Simulation summary

Ni2Cu3 (Immm) by HISS (remark: doubtful: the cell isn't fully relaxed) -> total magnetic moment per atom 0.38 μB per atom
CrPt6Pb (P4/mmm) by LDA -> total magnetic moment per atom 0.34 μB per atom
UFeGa5 (P4/mmm) by PBEsol -> total magnetic moment per atom 0.00 μB per atom
La2MnPd3P4 (P-4m2) by HSE06 (remark: not the ground state) -> total magnetic moment per atom 0.44 μB per atom
SmTi2AlN (P4/mmm), under an applied pressure of 4.5 GPa by PBEsol -> total magnetic moment per atom 1.19 μB per atom
MnPt7 (Cmmm) by r2SCAN -> total magnetic moment per atom 0.64 μB per atom
MnCoAl2 (P4/mmm) by LDA -> total magnetic moment per atom 0.36 μB per atom
Mn3NP (Cmcm), FM by OFR2 -> total magnetic moment per atom 1.41 μB per atom
ScRh2CoB (P4/mmm) by PBEsol+SOC -> total magnetic moment per atom 0.19 μB per atom
BaMnO3 (P-3m1) by OFR2 (remark: not the ground state) -> total magnetic moment per atom 0.60 μB per atom
WRuCu (I4mm), fixed NbRuCu cell by PBEsol -> total magnetic moment per atom 0.10 μB per atom
MnFeCo4Ga2 (R-3m), R-3m site ordering, fraction of unlike pairs = 50% by r2SCAN -> total magnetic moment per atom 1.26 μB per atom
RbTiBr3 (P6_3/mmc) by PBEsol -> total magnetic moment per atom 0.28 μB per atom
Fe7Pt3PdNi3 (P4mm) by PBEsol -> total magnetic moment per atom 1.61 μB per atom
CrRh3 (Pm-3m), under biaxial strain of +1% in the (001) plane by r2SCAN -> total magnetic moment per atom 0.44 μB per atom
Ca4Co3Ir3Pb2 (R-3m), under biaxial strain of +1% in the (0001) plane by vdW-DF -> total magnetic moment per atom 0.31 μB per atom
Ti3MoRu3Co (P4mm), under biaxial strain of +3% in the (100) plane by HSE06 -> total magnetic moment per atom 0.31 μB per atom
Co2VGeSi2 (P4/mmm) by PBEsol -> total magnetic moment per atom 0.07 μB per atom
TiRu6Ge6 (P6/mmm) by r2SCAN+rVV10 -> total magnetic moment per atom 0.30 μB per atom
NiCoPd3Al (P-6m2) by r2SCAN -> total magnetic moment per atom 0.47 μB per atom
Sr2UMnO6 (Fm-3m) by HSE06 -> total magnetic moment per atom 0.30 μB per atom
CrIn (Fd-3m) by WC -> total magnetic moment per atom 0.00 μB per atom
MnZn (P4/mmm), on the lattice of MnAl by r2SCAN -> total magnetic moment per atom 1.72 μB per atom
VAgCd2 (P4/mmm) by PBEsol -> total magnetic moment per atom 0.00 μB per atom
V2MoSe2Te4 (P3m1), fixed Nb2MoSe2Te4 cell by r2SCAN -> total magnetic moment per atom 0.22 μB per atom
MnNi5 (P-62m), under biaxial strain of -2.25% in the (0001) plane by HSE12s -> total magnetic moment per atom 1.58 μB per atom
UPt2Sn (P6_3/mmc), under biaxial strain of +2.4% in the (0001) plane by PBEsol+SOC (remark: doubtful) -> total magnetic moment per atom 0.05 μB per atom
wolframite-type FeNbO4 by PBEsol -> total magnetic moment per atom 0.83 μB per atom
CoPd4In (Cmmm) by vdW-DF-cx -> total magnetic moment per atom 0.37 μB per atom
MnGa4 (Im-3m), +1.5% shear strain between [110] and [001] by r2SCAN+rVV10 (remark: not the ground state) -> total magnetic moment per atom 0.17 μB per atom
Fe7Co (I4/mmm) by PBEsol -> total magnetic moment per atom 2.23 μB per atom
Ti3MoCo2 (P-3m1), on the lattice of Ti3MoRh2 by PBEsol -> total magnetic moment per atom 0.05 μB per atom